Crystal & System & Theory & Remark & Result \\
\hline
amorphous SiO₂ with a methylated surface, used as a model of SiOCH, having 2.8 Si-CH₃ and 1.4 OH per square nanometer & reaction O-H* + Ru(tmm)(CO)3 → O-Ru(CO)3(tmm·H)* (Ru(tmm)(CO)3 = tricarbonyl(trimethylenemethane)ruthenium) at a full inhibitor layer of benzoic acid (bound by PhCOOH + OH* → C7H5O2* + H2O; 0.7 per nm²), 1.45 nm² surface unit cell, gas-phase pressure of 10 Pa & transition-state theory on r2SCAN+rVV10 & not checked against measurements; one patch of a glass that a learned potential made; the product can fall back, so it assumes a further step that takes 1 s; the slab may have a lower form; with estimated vibrations & log10(r_net / s⁻¹) per site at 150 °C, competing reactions neglected -19.7; log10(r_net / s⁻¹) per site at 250 °C, competing reactions neglected -18.6; log10(r_net / s⁻¹) per site at 350 °C, competing reactions neglected -17.8 \\
the reaction CCHCHCCCHO* + O* → CCHCHCCCO* + OH* on Ir(211) & - & optB88-vdW//rev-vdW-DF2 & not checked against measurements & reaction energy with each species adsorbed separately 0.20 eV \\
surface reaction H₂O_ads → OH_ads + H_ads on Rh(111) with 9.9 × 10¹⁴ cm⁻² of preadsorbed CO & periodic surface cell of 1.01 square nanometres & optB88-vdW//rev-vdW-DF2 & not checked against measurements & reaction energy with each species adsorbed separately 0.74 eV \\
Mo(110) (clean surface) & surface Mo atom (bonded to 10 Mo, and to As of the adsorbate; level with the adsorbate-free surface's top heavy atom; one of 2 alike) beside reacted AsH3 (split into As (on Mo) and 3 × H (on Mo)), θ = 0.89 nm⁻² & RPBE ΔSCF on r2SCAN+rVV10 geometries & its lab check passed, but had no case like this; other products may be lower & Mo 3d5/2 core-electron binding energy (CEBE) from EF on a scale anchored to one measured line 227.72 eV; EB(Mo 3d5/2) − EB(substrate Mo 3d5/2) -0.17 eV \\